Computed values

We ran harmonic transition-state theory on rev-vdW-DF2 on the reaction Cu(P(CH3)3)(acac)* → Cu(P(CH3)3)* + acac* on Al-terminated θ-CuAl2(001) precovered with 2.7 CH3CH(CH2)CH3 per nm² (1.83 nm² cell, acac: acetylacetonate) (remark: this method missed its lab check on clean surfaces' barriers; the surface itself rearranges; a bond is so stretched that an adsorbate may be little more than its pieces; the layer rearranges into a higher form than its reference, and a lower one may exist; an adsorbed state may be short-lived; it may split as it lands; the search may have missed a lower arrangement of the layer; no saddle, as the path falls straight to the products; may be too fast, as any rise to the separated fragments isn't counted) and found that its log10 of the forward rate constant in s⁻¹ (200 °C) is 12.4, its log10 of the forward rate constant in s⁻¹ (300 °C) is 12.4 and its log10 of the forward rate constant in s⁻¹ (400 °C) is 12.4.
We ran harmonic transition-state theory on rev-vdW-DF2 on the dissociation step *SiH(CH3)3 → *SiH(CH3)2 + *CH3 on Cl/Ru(0001) with 5.9 Cl atoms per nm² already on the surface (1.02 nm² surface supercell) (remark: this method missed its lab check on clean surfaces' barriers; the barrier may be too high, as the path starts above the reactants' lowest state; only an estimate, as no saddle converged; may be too fast, as any rise to the separated fragments isn't counted) and found that its log10 of the forward rate constant in s⁻¹ (200 °C) is 3.9, its log10 of the forward rate constant in s⁻¹ (300 °C) is 5.1 and its log10 of the forward rate constant in s⁻¹ (400 °C) is 6.0.
We ran harmonic transition-state theory on rev-vdW-DF2 on Al(CH3)F* → AlF* + CH3* on Al-terminated Ni2Al3(10-11) (remark: this method missed its lab check on barriers; the barrier may be too low, as DFT didn't follow the whole path) and found that its log10 of the forward rate constant in s⁻¹ (200 °C) is 8.0, its log10 of the forward rate constant in s⁻¹ (300 °C) is 8.8, its log10 of the forward rate constant in s⁻¹ (400 °C) is 9.4 and its log10 of the backward rate constant in s⁻¹ (300 °C, per site at unit coverages) is 6.0.
When the reaction AlH(CH3)2* → Al(CH3)2* + H* on Al-terminated Al3Ti(110) precovered with 8.6 Br per nm² (1.4 nm² cell) is calculated with harmonic transition-state theory on optB88-vdW//rev-vdW-DF2 (remark: the same calculation in rev-vdW-DF2 missed its lab check on clean surfaces' barriers; the surface itself rearranges; the layer rearranges into a lower form than its reference; an adsorbed state may be short-lived; the layer has a lower arrangement that the search missed; counts from the reactant's rearranged layer; may include a further rebuilding of the surface; a lower path, on which other bonds change too, may exist), the log10 of the forward rate constant in s⁻¹ (200 °C) is 8.6, the log10 of the forward rate constant in s⁻¹ (300 °C) is 9.3 and the log10 of the forward rate constant in s⁻¹ (400 °C) is 9.8.
We ran harmonic transition-state theory on r2SCAN+rVV10//rev-vdW-DF2 on the reaction Ti(CH2)(CH3)Cp2* → Ti(CH3)Cp2* + CH2* on Si/Ti-terminated Ti5Si3(0001) (remark: the same calculation in rev-vdW-DF2 missed its lab check on barriers; a bond is so stretched that an adsorbate may be little more than its pieces; run without spin, with rev-vdW-DF2's change with spin added; the program warned about an electronic state; an adsorbate's ring lies on the surface, and has nearly left its metal; the barrier may be far too high, as the path may not begin at the reactant's lowest pose) and found that its log10 of the forward rate constant in s⁻¹ (200 °C) is 0.9, its log10 of the forward rate constant in s⁻¹ (300 °C) is 2.9 and its log10 of the forward rate constant in s⁻¹ (400 °C) is 4.4.
When the fragmentation of surface-bound Ir(CH2CHCH2)(CO)3 into surface-bound Ir(CH2CHCH2)(CO)2 and CO on the (211) face of iridium initially covered by 7.7 CO/nm² (1.82 nm² surface supercell) is calculated with harmonic transition-state theory on RPBE//rev-vdW-DF2 (remark: an adsorbed state may be short-lived; it may split as it lands; may be too fast, as any rise to the separated fragments isn't counted; the reactant is unbound in this method, so this means little), the log10 of the forward rate constant in s⁻¹ (200 °C) is 12.3, the log10 of the forward rate constant in s⁻¹ (300 °C) is 12.4 and the log10 of the forward rate constant in s⁻¹ (400 °C) is 12.5.
We ran harmonic transition-state theory on r2SCAN+rVV10//rev-vdW-DF2 on the reaction HfBr4* → HfBr3* + Br* on Si-terminated HfSi(210) (axes b < c < a) (remark: the same calculation in rev-vdW-DF2 missed its lab check on barriers) and found that its log10 of the forward rate constant in s⁻¹ (200 °C) is 7.9, its log10 of the forward rate constant in s⁻¹ (300 °C) is 8.7, its log10 of the forward rate constant in s⁻¹ (400 °C) is 9.3, its log10 of the backward rate constant in s⁻¹ (300 °C, per site at unit coverages) is 7.5 and its log10 of the reaction probability per collision from the gas (300 °C) is 0.0.
We ran harmonic transition-state theory on RPBE//rev-vdW-DF2 on the reaction CH3O* → CH3* + O* on Al/Ru-terminated RuAl(110) and found that its log10 of the forward rate constant in s⁻¹ (200 °C) is 0.4, its log10 of the forward rate constant in s⁻¹ (300 °C) is 2.5, its log10 of the forward rate constant in s⁻¹ (400 °C) is 3.9 and its log10 of the backward rate constant in s⁻¹ (300 °C, per site at unit coverages) is -1.9.
When the splitting of surface-bound Si2H6 into 2 surface-bound SiH3 fragments on molybdenum(321) with a pre-existing bromine coverage of 6.3 atoms per nm² (1.11 nm² surface supercell) is calculated with harmonic transition-state theory on r2SCAN+rVV10//rev-vdW-DF2 (remark: the same calculation in rev-vdW-DF2 missed its lab check on clean surfaces' barriers; an adsorbed state may be short-lived; it may split as it lands; the barrier may be far too high, as the path may not begin at the reactant's lowest pose; the layer rearranges into a higher form than its reference, and a lower one may exist; only an estimate, as no saddle converged), the log10 of the forward rate constant in s⁻¹ (200 °C) is 2.9, the log10 of the forward rate constant in s⁻¹ (300 °C) is 4.8 and the log10 of the forward rate constant in s⁻¹ (400 °C) is 6.1.
We ran harmonic transition-state theory on optB88-vdW//rev-vdW-DF2 on the reaction Al(EtCp)Cl2* → AlCl2* + (EtCp)* on Al/Co-terminated CoAl(110) (remark: the same calculation in rev-vdW-DF2 missed its lab check on barriers; an adsorbate's ring lies on the surface, and has nearly left its metal; the program warned about an electronic state) and found that its log10 of the forward rate constant in s⁻¹ (200 °C) is 7.6, its log10 of the forward rate constant in s⁻¹ (300 °C) is 8.6 and its log10 of the forward rate constant in s⁻¹ (400 °C) is 9.4.
When the ligand-dissociation step Rh(cyclo[C(CH2)CHCHCHCH])* ⟶ Rh* + cyclo[C(CH2)CHCHCHCH]* at the Rh(100) surface is calculated with harmonic transition-state theory on optB88-vdW//rev-vdW-DF2 (remark: the same calculation in rev-vdW-DF2 missed its lab check on barriers; an adsorbate's ring lies on the surface, and has nearly left its metal), the log10 of the forward rate constant in s⁻¹ (200 °C) is 5.1, the log10 of the forward rate constant in s⁻¹ (300 °C) is 6.4 and the log10 of the forward rate constant in s⁻¹ (400 °C) is 7.3.
When cleavage of SiH2Cl2* into SiHCl2* + H* on a CoSi2(111) slab terminated by Si and pre-covered by 3.4 acac per nm² (1.49 nm² cell, acac: acetylacetonate) is calculated with harmonic transition-state theory on optB88-vdW//rev-vdW-DF2 (remark: the same calculation in rev-vdW-DF2 missed its lab check on clean surfaces' barriers; the surface itself rearranges; the layer rearranges into a lower form than its reference; an adsorbed state may be short-lived; the layer has a lower arrangement that the search missed; counts from the reactant's rearranged layer; the top may be too high, as its layer is in a higher form than the reactant's), the log10 of the forward rate constant in s⁻¹ (200 °C) is 6.4, the log10 of the forward rate constant in s⁻¹ (300 °C) is 7.4 and the log10 of the forward rate constant in s⁻¹ (400 °C) is 8.1.
We ran harmonic transition-state theory on r2SCAN+rVV10//rev-vdW-DF2 on SiH4* + F* → SiH3* + HF* at the Si-terminated (10-12) facet of TaSi2 with 15.7 F per nm² already preadsorbed (1.53 nm² surface supercell) (remark: the same calculation in rev-vdW-DF2 missed its lab check on clean surfaces' barriers; the surface itself rearranges; the layer rearranges into a lower form than its reference; an adsorbed state may be short-lived; it may split as it lands; the layer rearranges into a higher form than its reference, and a lower one may exist; the layer has a lower arrangement that the search missed; the search may have missed a lower arrangement of the layer; may include a further rebuilding of the surface; a lower path, on which other bonds change too, may exist) and found that its log10 of the forward rate constant in s⁻¹ (200 °C, per site at unit coverages) is -23.5, its log10 of the forward rate constant in s⁻¹ (300 °C, per site at unit coverages) is -17.4 and its log10 of the forward rate constant in s⁻¹ (400 °C, per site at unit coverages) is -13.2.
When the reaction Al(CH3CH(CH2)CH3)2(CH3O)* → Al(CH3CH(CH2)CH3)(CH3O)* + CH3CH(CH2)CH3* on Al-terminated D023-ZrAl3(110) is calculated with harmonic transition-state theory on rev-vdW-DF2 (remark: this method missed its lab check on barriers; no saddle, as the path falls straight to the products), the log10 of the forward rate constant in s⁻¹ (200 °C) is 13.0, the log10 of the forward rate constant in s⁻¹ (300 °C) is 13.1, the log10 of the forward rate constant in s⁻¹ (400 °C) is 13.1, the log10 of the backward rate constant in s⁻¹ (300 °C, per site at unit coverages) is 9.7 and the log10 of the reaction probability per collision from the gas (300 °C) is 0.0.
When the reaction Ti(CH3CH(CH3)O)4* → Ti(CH3CH(CH3)O)3* + CH3CH(CH3)O* on Si-terminated C54-TiSi2(111) precovered with 7.7 CH3 per nm² (1.82 nm² surface supercell) is calculated with harmonic transition-state theory on r2SCAN+rVV10//rev-vdW-DF2 (remark: the same calculation in rev-vdW-DF2 missed its lab check on clean surfaces' barriers; the surface itself rearranges; an adsorbed state may be short-lived; the layer rearranges into a higher form than its reference, and a lower one may exist; a lower path, on which other bonds change too, may exist; may be too fast, as any rise to the separated fragments isn't counted), the log10 of the forward rate constant in s⁻¹ (200 °C) is -21.0, the log10 of the forward rate constant in s⁻¹ (300 °C) is -15.7 and the log10 of the forward rate constant in s⁻¹ (400 °C) is -12.0.
When the surface reaction Mo(NH2)(PF3)4(ads) → Mo(NH2)(PF3)3(ads) + PF3(ads) on Mo/N-terminated β-Mo2N(001) is calculated with harmonic transition-state theory on rev-vdW-DF2 (remark: this method missed its lab check on barriers; only an estimate, as no saddle converged), the log10 of the forward rate constant in s⁻¹ (200 °C) is 12.1, the log10 of the forward rate constant in s⁻¹ (300 °C) is 12.2, the log10 of the forward rate constant in s⁻¹ (400 °C) is 12.3 and the log10 of the backward rate constant in s⁻¹ (300 °C, per site at unit coverages) is 3.1.
When the reaction SiH2I2* → SiHI2* + H* on Si-terminated IrSi(011) (axes b < a < c) precovered with 4.4 PF3 per nm² (1.57 nm² surface supercell) is calculated with harmonic transition-state theory on rev-vdW-DF2 (remark: this method missed its lab check on clean surfaces' barriers; the barrier may be too low, as DFT didn't follow the whole path), the log10 of the forward rate constant in s⁻¹ (200 °C) is -2.0, the log10 of the forward rate constant in s⁻¹ (300 °C) is 0.4, the log10 of the forward rate constant in s⁻¹ (400 °C) is 2.2 and the log10 of the reaction probability per collision from the gas (300 °C, if the layer doesn't block it) is -13.7.
We ran harmonic transition-state theory on rev-vdW-DF2 on the reaction CO2* → CO* + O* on Ni/Si-terminated NiSi(111) precovered with 8.6 CO per nm² (1.16 nm² cell) (remark: this method missed its lab check on clean surfaces' barriers; the layer rearranges into a higher form than its reference, and a lower one may exist) and found that its log10 of the forward rate constant in s⁻¹ (200 °C) is 9.1, its log10 of the forward rate constant in s⁻¹ (300 °C) is 9.8 and its log10 of the forward rate constant in s⁻¹ (400 °C) is 10.3.
We ran harmonic transition-state theory on rev-vdW-DF2 on Si2Cl6* dissociation to 2 SiCl3* on the Si termination of NbSi2(10-12), precovered with 5.2 I per nm² (1.53 nm² surface supercell) (remark: this method missed its lab check on clean surfaces' barriers; only an estimate, as no saddle converged; may be too fast, as any rise to the separated fragments isn't counted) and found that its log10 of the forward rate constant in s⁻¹ (200 °C) is -6.0, its log10 of the forward rate constant in s⁻¹ (300 °C) is -2.9, its log10 of the forward rate constant in s⁻¹ (400 °C) is -0.6 and its log10 of the reaction probability per collision from the gas (300 °C, if the layer doesn't block it) is -15.1.
We ran harmonic transition-state theory on rev-vdW-DF2 on Hf(NH2)F4* + H* → Hf(NH2)F3* + HF* on HfN(100) (Hf/N termination) (remark: this method missed its lab check on barriers; a much lower path may exist; the path's real top is probably higher; probably too high; only an estimate, as no saddle converged; a reactant or product has no intact minimum) and found that its log10 of the forward rate constant in s⁻¹ (200 °C, per site at unit coverages) is -31.2, its log10 of the forward rate constant in s⁻¹ (300 °C, per site at unit coverages) is -23.3 and its log10 of the forward rate constant in s⁻¹ (400 °C, per site at unit coverages) is -17.8.
We ran harmonic transition-state theory on r2SCAN+rVV10//rev-vdW-DF2 on the reaction NO* → N* + O* on Pt(111) (remark: the same calculation in rev-vdW-DF2 missed its lab check on barriers) and found that its log10 of the forward rate constant in s⁻¹ (200 °C) is -9.2, its log10 of the forward rate constant in s⁻¹ (300 °C) is -5.4, its log10 of the forward rate constant in s⁻¹ (400 °C) is -2.7 and its log10 of the backward rate constant in s⁻¹ (300 °C, per site at unit coverages) is -8.1.
When the reaction SiBr* + H* → HBr* + Si* on Si-terminated Mo5Si3(110) is calculated with harmonic transition-state theory on rev-vdW-DF2 (remark: this method missed its lab check on barriers), the log10 of the forward rate constant in s⁻¹ (200 °C, per site at unit coverages) is -5.9, the log10 of the forward rate constant in s⁻¹ (300 °C, per site at unit coverages) is -2.5, the log10 of the forward rate constant in s⁻¹ (400 °C, per site at unit coverages) is -0.2 and the log10 of the backward rate constant in s⁻¹ (300 °C, per site at unit coverages) is 11.5.
We ran harmonic transition-state theory on rev-vdW-DF2 on the reaction TiI4* → TiI3* + I* on Al-terminated γ-TiAl(110) precovered with 17.5 Al per nm² (1.37 nm² surface supercell) (remark: this method missed its lab check on clean surfaces' barriers; an adsorbed state may be short-lived; it may split as it lands; may be too fast, as any rise to the separated fragments isn't counted; DFT didn't follow the whole path) and found that its log10 of the forward rate constant in s⁻¹ (200 °C) is 11.9, its log10 of the forward rate constant in s⁻¹ (300 °C) is 12.0 and its log10 of the forward rate constant in s⁻¹ (400 °C) is 12.0.
When the reaction Co(acac)2* → Co(CH3C(O)CHC(CH2)O)(acac)* + H* on Co/Si-terminated CoSi(100) precovered with 1.9 acac per nm² (1.56 nm² cell, acac: acetylacetonate) is calculated with harmonic transition-state theory on RPBE//rev-vdW-DF2 (remark: may be too fast, as any rise to the separated fragments isn't counted; the reactant is unbound in this method, so this means little), the log10 of the forward rate constant in s⁻¹ (200 °C) is -13.1, the log10 of the forward rate constant in s⁻¹ (300 °C) is -8.8 and the log10 of the forward rate constant in s⁻¹ (400 °C) is -5.7.